Simulation summary

Crystal	Theory	Remark	log10(k$_f$/s⁻¹) at 200 °C	log10(k$_f$/s⁻¹) at 300 °C	log10(k$_f$/s⁻¹) at 400 °C
the reaction SiBr2I* → SiBr2* + I* on Si-terminated C49-TiSi2(021) (axes a < c < b)	harmonic transition-state theory on RPBE//rev-vdW-DF2	the surface itself rearranges; a bond is so stretched that an adsorbate may be little more than its pieces; a lower path, on which other bonds change too, may exist; the barrier may be far too high, as the path may not begin at the reactant's lowest pose	12.0	12.2	12.4